Simulation summary

According to derived from a search for surface states (r2SCAN), Mg3MoO6 (R-3) (remark: may differ on a face or cut of like energy) has a fraction of the bulk semilocal band gap retained at the surface of 75 %.
At the r2SCAN level, VNiGe(210) surface (Pnma) (remark: on (210), next to Ni) shows a CH4 dissociation barrier relative to the adsorbed molecule at the r2SCAN level of 0.85 eV, a r2SCAN CH4(g) dissociative chemisorption barrier of 0.709 eV and an energy of the CH4 dissociation transition state with the r2SCAN functional of 0.71 eV.
At the r2SCAN level, Ta2NbPt3(001) surface (Pmma) shows a work function φ of 4.41 eV.
At the r2SCAN+rVV10 level, La3Ni4Al7 (C2/m) shows a formation energy per atom of -0.51 eV/atom.
At the r2SCAN+U level, GaV2O5 (P-1) shows a net spin moment of 0.00 μB per atom.
According to PBEsol, the (001) face of Zr2Si (dizirconium silicide) (I4/mcm) has a work function φ of 4.32 eV.
At the r2SCAN+rVV10 level, In2SbSe (P4/mmm) shows a mass density of 6.85 g/cm³, a formation energy ΔEcp relative to the most competing phases of 65 meV per atom, a cohesion energy of 3.06 eV/atom and a density of states at the Fermi energy of 0.29 per eV per atom.
According to SCAN, Hf3ZrN4 (P63/mmc) has a mass density of 12.19 g/cm³ and a density of states at the Fermi energy of 0.21 per eV per atom.